Simulation summary

[Meep, on r2SCAN] Pt3Bi2Se2 [I213]: image contrast of the mask's dense lines = 94.8 %, reticle-induced offset in best focus between two pitches = 8.3 nm
[PBE0] LiYMgWO6 [P21]: calculated smallest direct gap = 6.00 eV, crystallographic density D_x = 5.97 g/cc
[Meep, on r2SCAN with the gap of HSE06] SrZrTeO6 [P312]: wire grid polarizer contrast ratio at 248 nm = 0.4 dB, transmission of the wire grid at 248 nm = 99 %
[Boltzmann equation in PET-MAD, on a structure that the potential relaxed and DFT didn't] SrZn2N2 [P-3m1], temperature: 300, grain: 1: wave-like tunneling fraction of κ_L at room temperature from the Boltzmann transport equation with a machine learning potential = 2.63 %, relative contribution of four-phonon processes to the scattering of heat-carrying modes at room temperature, from the Boltzmann transport equation with a machine-learned potential = 7.1 %, κ-weighted median phonon MFP (MLIP, BTE, 300 K) = 27.6 nm, lattice thermal conductivity κ_a at room temperature (Boltzmann transport, ML potential) = 8.59 W/(m K), MLIP-based phonon thermal conductivity in the b direction at room temperature from Boltzmann transport theory = 8.59 W/(m K), lattice thermal conductivity κ_L in the c direction at room temperature from the phonon BTE with a machine learning interatomic potential = 9.17 W/(m K)